Simulation summary

1. Ca2Ag2BiSb (#26): r2SCAN+D3(BJ)-ATM volume 25.3 Å³ per atom
2. NaBe4As3 (#166), neutral As-site vacancy (8-fold site), 32-site supercell, all Δμ = 0 relative to the elemental phases: PBEsol+D3(BJ) (remark: doubtful: it includes the strain energy of another functional's geometry) formation energy 2.54 eV
3. MgZn2N2(10-11) surface (#164), film thickness 12.8 Å: r²SCAN surface energy 1.14 J/m²
4. TlMnCl3 (#62): HSE06 volume 26.3 Å³ per atom
5. Co2Ge (#129): PBEsol+DMFT largest lasting moment of a d shell in the paramagnet 0.488 μB, largest instantaneous moment of a d shell 1.489 μB, mass enhancement of the quasiparticles 1.829
6. In2STe2 (Fdd2), neutral S interstitial, 30-atom cell: HSEsol calculated widest gap near the Fermi level 1.811 eV, calculated gap between filled and empty levels 1.811 eV
7. MgAgInSe2S (#8): r²SCAN bulk modulus 53 GPa
8. InSeS (#14), neutral interstitial H, 24 atoms per supercell: r²SCAN largest shift of a host atom 0.466 Å
9. ZrSnS3Te (#156), neutral interstitial Li, 24 atoms per supercell: HSE06+D3(BJ) density of states within about 0.4 eV of the Fermi level 0.190 states/eV per atom
10. BaW4O12 (#229), Mo dopant on a W site, 1/8 substitution: HSE06 density of states within about 0.4 eV of the Fermi level 0.149 states/eV per atom
11. Al7P5As2 (#8), neutral Al-site vacancy (site 1 of 7), 42 atoms per supercell: PBEsol (remark: doubtful: the moment doesn't fit the electron count, so bands are partly filled on this k-mesh) net spin moment of the cell 0.622 μB, largest spin moment on one atom 0.103 μB
12. Sc4IrAg3 (R-3m), neutral Ag vacancy (next to 3 Ag, 3 Ir and 8 Sc), 32-atom cell, from the pure elements: r²SCAN formation energy 0.80 eV
13. delafossite YCuO2 (R-3m), Ga substituting for Cu, 1 in 13: HSE06 lattice constant a 3.533 Å, lattice constant c 17.06 Å, mean distance from the doped site to its 2 nearest neighbours 1.932 Å, change in volume per atom 0.150 %
14. Ti3W2Zn(110) surface (#123), film thickness 6.7 Å: r²SCAN work function 4.65 eV
15. high-pressure clinoenstatite (MgSiO3) (C2/c), H substituting for O (4-fold site), 1 in 24: TM (remark: doubtful: it includes the strain energy of another functional's geometry) substitution energy 7.31 eV
16. Sc3In2Te6(110) surface (#12), film thickness 17.8 Å: r²SCAN surface energy 0.38 J/m²
17. HfCoSi(100) surface (#139), film thickness 3.7 Å: MACE-MPA-0 (machine-learned potential) surface energy 2.23 J/m²
18. Y2Ir6B (Fm-3m): r2SCAN+rVV10 (remark: doubtful: it includes the strain energy of another functional's geometry) formation energy -0.72 eV per atom
19. V4CP2N (#164), neutral N antisite on the P site, 32 atoms per supercell: r²SCAN density of states within about 0.4 eV of the Fermi level 0.596 states/eV per atom
20. LaGa6Al (#123): PBEsol density of states within about 0.4 eV of the Fermi level 0.350 states/eV per atom
21. HfMn2Pt9 (#123), Ag dopant on a Pt site (site 4 of 4), 5.56% Ag doping: r²SCAN lattice constant a 3.959 Å, lattice constant c 11.82 Å, mean distance from the doped site to its 12 nearest neighbours 2.824 Å, change in volume per atom 0.625 %
22. CdS (#59), Cl dopant on a S site (site 1 of 2), 1/12 substitution: PBEsol substitution energy 0.74 eV
23. TaNb3Rh12 (#229): r²SCAN volume 14.5 Å³ per atom
24. TlO3Cl(11-20) surface (#160), film thickness 11.9 Å: HSEsol electron affinity 2.16 eV
25. Mg4GaSn5(110) surface (#123), film thickness 7.1 Å: PBEsol surface energy 0.57 J/m²
26. Cd8S5SeTe2 (#25), neutral Se antisite on the Te site, 32 atoms per supercell: HSE06 calculated widest gap near the Fermi level 1.330 eV, calculated gap between filled and empty levels 1.330 eV
27. Ti2CoGa3 (P63/mmc), (10-10) surface, 4.3 Å film: PBEsol+DMFT largest lasting moment of a d shell in the paramagnet 0.548 μB, largest instantaneous moment of a d shell 1.709 μB, mass enhancement of the quasiparticles 1.617
28. YAlCO(11-20) surface (#186), film thickness 5.1 Å: r2SCAN+D3(BJ) surface energy 2.14 J/m²
29. Hf2TaGe2 (#127), neutral Ge-site vacancy, 30 atoms per supercell: TM density of states within about 0.4 eV of the Fermi level 0.554 states/eV per atom
30. La3Ir3Ga2 (P21/m), neutral Ir vacancy (8-fold site), 32-atom cell: r2SCAN+SOC density of states within about 0.4 eV of the Fermi level 0.660 states/eV per atom
31. MgZr3N (#221), Bi dopant on a Zr site, 1/24 substitution: PBEsol density of states within about 0.4 eV of the Fermi level 0.623 states/eV per atom
32. NbPt2 (#71), Cd dopant on a Pt site, 1/18 substitution: r²SCAN density of states within about 0.4 eV of the Fermi level 0.521 states/eV per atom